According to SevenNet-l3i5 (machine-learned potential), N substituting for C (site 3 of 3) in Hf3Nb2C5 [C2/m] (1 in 15) has a ΔE_sub of -1.46 eV.
According to r²SCAN, substitutional Zn (ZnFe) in bcc iron (site fraction 1/32) (remark: doubtful: it includes the strain energy of another functional's geometry) has a ΔE_sub of 0.04 eV.
At the r2SCAN+rVV10 level, As substituting for Te (AsTe) (site 4 of 4) in SnGe₄SeTe₄ [Cm] (site fraction 1/12) shows a ΔE_sub of 0.42 eV.
At the PET-MAD-S 1.6 (machine-learned potential) level, Pb substituting for Hf in HfTi2N3 [I4/mmm] (1 in 5) shows a ΔE_sub of 7.89 eV.
According to SevenNet-0+D3(BJ) (machine-learned potential), Cl substituting for O (ClO) (4-fold site) in Na₄SeSO₈ [F222] (site fraction 1/16) has a ΔE_sub of 1.07 eV.
According to r²SCAN, Zn substituting for Cu (ZnCu) in cuprite (copper(I) oxide) (site fraction 1/16) (remark: doubtful: it includes the strain energy of another functional's geometry) has a ΔE_sub of 0.38 eV.
At the MACE-MPA-0 (machine-learned potential) level, P substituting for Ge in Si4C3Ge [Amm2] (1 in 4) shows a ΔE_sub of -1.35 eV.
At the GGA-PBE level, P substituting for As (PAs) in CuZrSiAs [P4/nmm] (site fraction 1/8) (remark: doubtful: it includes the strain energy of another functional's geometry) shows a ΔE_sub of -0.43 eV.
According to rVV10, Bi substituting for Se (BiSe) in PdSe₂ (palladium diselenide) [Pa3̄] (site fraction 1/16) has a ΔE_sub of -0.14 eV.
According to GGA-PBE, Zn substituting for Ga in GaAlB2N4 [P3m1] (1 in 4) has a ΔE_sub of 1.73 eV.
At the GGA-PBEsol level, Lu substituting for Zr (LuZr) (site 1 of 2) in a sheet of TaZr₂HfS₈ (site fraction 1/4) shows a ΔE_sub of -0.41 eV.
According to MACE-MPA-0 (machine-learned potential), Ti substituting for V in sulvanite Cu3VS4 [P-43m] (1 in 4) has a ΔE_sub of -0.74 eV.
According to r2SCAN+D4, Sr substituting for Na (SrNa) in monoclinic sodium hydroxide [P2₁/m] (site fraction 1/16) has a ΔE_sub of -0.68 eV.
According to GGA-PBE, Cd substituting for In (CdIn) in AlInBAs₃ [P3m1] (site fraction 1/4) has a ΔE_sub of 0.31 eV.
According to GGA-PBE, In substituting for Li (InLi) in LiB₄Ge [Pmmm] (site fraction 1/4) has a ΔE_sub of 1.52 eV.
According to PET-OMat-S (machine-learned potential), Ba substituting for Cs in rock-salt CsF [Fm-3m] (1 in 16) has a ΔE_sub of -0.88 eV.
At the GGA-PBE level, Ga substituting for Al (GaAl) in Al₂Ti₄CN [P3̄m1] (site fraction 1/8) shows a ΔE_sub of -0.15 eV.
According to GGA-PBEsol, Si substituting for Al (SiAl) (site 2 of 2) in SnAl₂Zn₃O₈ [Cm] (site fraction 1/4) has a ΔE_sub of 2.14 eV.
According to PET-OMat-S (machine-learned potential), In substituting for Al in Heusler VMn2Al [Fm-3m] (1 in 8) has a ΔE_sub of 1.94 eV.
At the GGA-PBE level, P substituting for Ge (site 1 of 2) in Ge [P43212] (1 in 24) (remark: doubtful) shows a ΔE_sub of 0.30 eV.
At the PET-OMat-S (machine-learned potential) level, Zr substituting for Y (ZrY) in Ru₂YSi₂ [I4/mmm] (site fraction 1/5) shows a ΔE_sub of 0.75 eV.
According to GGA-PBE, Zn substituting for Ga in GaAl2N3 [P63mc] (1 in 8) has a ΔE_sub of 2.39 eV.
At the GGA-PBEsol level, N substituting for O (4-fold site) in monoclinic HfO2 [P21/c] (1 in 16) shows a ΔE_sub of 5.52 eV.
At the PET-OMAD-S (machine-learned potential) level, I substituting for Se (ISe) (site 2 of 3) in W₂Nb₂S₅Se₃ [P3m1] (site fraction 1/9) (remark: doubtful: it includes the strain energy of another functional's geometry) shows a ΔE_sub of 0.33 eV.
According to r2SCAN+rVV10, S substituting for Se (next to 6 Sb) in GeSb2Se4 [R3m] (1 in 16) (remark: doubtful: it includes the strain energy of another functional's geometry) has a ΔE_sub of -0.07 eV.
At the SevenNet-0 (machine-learned potential) level, Bi substituting for Nb (BiNb) (site 3 of 3) in NbTaCN [Pm] (site fraction 1/6) shows a ΔE_sub of 5.97 eV.
According to GGA-PBEsol, Cl substituting for O (ClO) in 2H-silver aluminum oxide (site fraction 1/16) (remark: doubtful) has a ΔE_sub of 4.21 eV.
At the SCAN level, B substituting for Si (BSi) (site 2 of 2) in MoSiC₂ [P3m1] (site fraction 1/8) (remark: doubtful: it includes the strain energy of another functional's geometry) shows a ΔE_sub of 2.04 eV.
According to GGA-PBE, Ni substituting for Co (NiCo) in CoAgCaAs₂ [I4̄m2] (site fraction 1/6) has a ΔE_sub of -0.53 eV.
According to PBE+D3(BJ), As substituting for S (AsS) in ordered GaSe₀.₅S₀.₅ [P6₃mc] (doped at 1 in 8, biaxially strained by -1.5% in the (0001) plane) has a ΔE_sub of 1.99 eV.
At the GGA-PBEsol level, Sb substituting for Si (SbSi) in 3C-silicon carbide (site fraction 1/16) (remark: doubtful) shows a ΔE_sub of 3.82 eV.
At the r²SCAN level, In substituting for Si (InSi) in α-ThSi2-type lanthanum disilicide (site fraction 1/20) shows a ΔE_sub of 0.45 eV.